Calculated properties

Q: What does DD-PBE0 on HSE06 geometries give for a Mg-site vacancy complexed with Ga on the Mg site in MgO (charge +1, spin 1, about C2v symmetry, nucleus: Mg with 6 O at 2.01 to 2.23 Å, 2.23 Å from the atom with the most spin, mean of 2 alike)?
A: The magnesium-25 quadrupole coupling constant eQV_zz/h is 7.10 MHz and the spin-up minus spin-down electron count in the atom's Voronoi cell is 0.010 electrons.